First-principles data

According to r2SCAN, tetragonal ZrAuAg (I4mm) (remark: doubtful: the cell is unstable against strain in DFT) has a C<sub>11</sub> of 147.4 GPa, a C<sub>12</sub> of 153.9 GPa, a C<sub>13</sub> of 106.4 GPa, a C<sub>33</sub> of 231.1 GPa and a C<sub>44</sub> of 57.07 GPa.
According to PET-OMat-S (machine-learned potential), rhombohedral MoTe<sub>2</sub>F (R-3m) has a C<sub>11</sub> of 82.00 GPa, a C<sub>12</sub> of 21.83 GPa, a C<sub>13</sub> of 64.25 GPa, a C<sub>33</sub> of 236.2 GPa and a C<sub>44</sub> of -15.17 GPa.